Computed values

compound & system & method & remark & result \\
\hline
the reaction RuO3* → RuO2* + O* on Ru(0001) precovered with 9.8 O per nm² & 1.02 nm² cell & harmonic transition-state theory on r²SCAN+rVV10//rev-vdW-DF2 & the same calculation in rev-vdW-DF2 missed its lab check on clean surfaces' barriers & log10 of the forward rate coefficient in s⁻¹ at 200 °C 8.3; log10 of the forward rate coefficient in s⁻¹ at 300 °C 9.2; log10 of the forward rate coefficient in s⁻¹ at 400 °C 9.9; common logarithm of the rate constant of the back reaction in s⁻¹ per site, at 300 °C and unit coverages 7.0 \\
Langmuir–Hinshelwood step MoOCl4* + Si(CH3)3* → MoOCl3* + SiCl(CH3)3* on Mo(110) & - & harmonic transition-state theory on RPBE//rev-vdW-DF2 & the barrier may be far too high, as the path may not begin at the reactant's lowest pose; only an estimate, as no saddle converged & lg(kf/s⁻¹) at 200 °C, site-normalised, unit coverages -6.6; lg(kf/s⁻¹) at 300 °C, site-normalised, unit coverages -2.9; lg(kf/s⁻¹) at 400 °C, site-normalised, unit coverages -0.4; common logarithm of the rate constant of the back reaction in s⁻¹ per site, at 300 °C and unit coverages -2.7 \\